uncovered (110) surface of SnO2 with the rutile structure, ordered monolayer of the sulfonic acid C4H10O3S (R-SO3H → RSO3* + H*, R = butyl, H* on a surface anion), 2.33 molecules per nm², 1 per cell
functional: BEEF-vdW on rev-vdW-DF2 geometries
remark: not checked against measurements; sensitive to the slab's thickness
energy of reaction per attached molecule starting from the unfunctionalised substrate and the gas (negative if downhill): -2.76 eV

bare Rh(111), ordered monolayer of the phosphonic acid C12H24F3O3P (R-PO(OH)2 → RPO3H* + ½ H2, R = 12,12,12-trifluorododecyl), 3.22 molecules per nm², 1 per cell
functional: BEEF-vdW on rev-vdW-DF2 geometries
remark: not checked against measurements
energy of reaction per attached molecule starting from the unfunctionalised substrate and the gas (negative if downhill): -1.91 eV
surface work function prior to functionalisation: 5.37 eV